r2SCAN run on hexagonal Ti5Sb3 (P6_3/mcm) finished: magnetization M = 0.21 μB/atom